Simulation summary

WSe2 (tungsten diselenide) [P-6m2, No. 187] / DFT (r2SCAN) / powder SHG coefficient 11.1 pm/V / maximum SHG coefficient d for parallel pump and harmonic polarizations 16.1 pm/V / Miller δ 0.014 pm/V
La2Bi4O9 [C2, No. 5] / DFT (r2SCAN) / powder SHG coefficient 6.65 pm/V / maximum SHG coefficient d for parallel pump and harmonic polarizations 12.6 pm/V / Miller δ 0.073 pm/V
CsCdBr3 [P63/mmc] / r²SCAN+rVV10 / powder SHG coefficient 0.00 pm/V / maximum SHG coefficient d for parallel pump and harmonic polarizations 0.00 pm/V
Ba2YGaS5 [Cmc2_1, No. 36] / DFT (r2SCAN) / powder SHG coefficient 4.78 pm/V / maximum SHG coefficient d for parallel pump and harmonic polarizations 6.44 pm/V / Miller δ 0.069 pm/V
La3SbS6 [Cmc21] / DFT (r2SCAN) / powder SHG coefficient 31.8 pm/V / maximum SHG coefficient d for parallel pump and harmonic polarizations 57.2 pm/V / Miller δ 0.148 pm/V
Rb2Te2 [P-62m, No. 189] / DFT (r2SCAN) / powder SHG coefficient 0.08 pm/V / maximum SHG coefficient d for parallel pump and harmonic polarizations 0.12 pm/V / Miller δ 0.003 pm/V
KZn2(BO3)Cl2 [R32] / DFT (r2SCAN) / powder SHG coefficient 0.42 pm/V / maximum SHG coefficient d for parallel pump and harmonic polarizations 0.60 pm/V / Miller δ 0.152 pm/V
Zn3MoN4 [Pmn2_1, No. 31] / DFT (r2SCAN) / powder SHG coefficient 16.7 pm/V / maximum SHG coefficient d for parallel pump and harmonic polarizations 25.4 pm/V / Miller δ 0.075 pm/V
ZnAlON [Pca2_1, No. 29] / DFT (r2SCAN) / powder SHG coefficient 0.78 pm/V / maximum SHG coefficient d for parallel pump and harmonic polarizations 1.24 pm/V / Miller δ 0.023 pm/V